{"compound": "amorphous InGaZnO₄ (a-InGaZnO₄)", "system": "In atom (neighbours O at 2.10, 2.10, 2.12, 2.15 and 2.18 Å; nearest metal In at 3.19 Å; 4.06 Å from the defect) at interstitial H (charge 0; as H on metal; nearest metals Zn at 2.0 Å, Ga at 2.5 Å, Zn at 2.6 Å, Ga at 2.8 Å and Ga at 3.2 Å)", "method": "r²SCAN", "remark": "a learned potential made the glass; the structure isn't a minimum in HSE06; this method's Ga and In couplings were 30 to 70% too small in two measured radicals; the isotropic part lacks core polarization; this form is never the stable one in HSE06", "isotropic ¹¹⁵In hyperfine coupling [MHz]": 46.7, "principal ¹¹⁵In hyperfine value (smallest in size) [MHz]": 40.2, "principal ¹¹⁵In hyperfine value (middle in size) [MHz]": 40.6, "principal ¹¹⁵In hyperfine value (largest in size) [MHz]": 59.3}